crystal & case & theory & remark & core-level O 1s binding-energy shift (relative to its element's mean in the defect-free film) [eV] \\
\hline
amorphous form of InGaZnO$_4$ & O atom (neighbours Ga at 1.89 Å (which has 4 O), Ga at 1.91 Å (4 O), Zn at 2.08 Å (4 O), Zn at 2.14 Å (4 O); 2.8 Å from the defect) at an O vacancy (charge 0; the missing O was bonded to 2 Ga and 1 Zn; nearest metals Ga at 1.3 Å, Zn at 1.9 Å, Ga at 2.5 Å, Ga at 3.1 Å and Zn at 3.4 Å) & LAK ΔSCF on r2SCAN geometries & not checked against measurements; a learned potential made the glass & 1.06 \\